First-principles data

clean TiC(100), etch step CCl4(g) → CCl3 (on 2 Ti) + Cl (on 1 Ti), where the CCl3 is held only through its Cl, with no bond from its C to the surface (CCl4 breaking its C-Cl bond), in-plane supercell area: 1.21 nm2
functional: r²SCAN+rVV10
Bader charge of the reacting Ti atom at the transition state: 1.84 e
Bader charge of the reacting C atom at the transition state: 0.45 e
Bader charge of the reacting Cl atom at the transition state: -0.49 e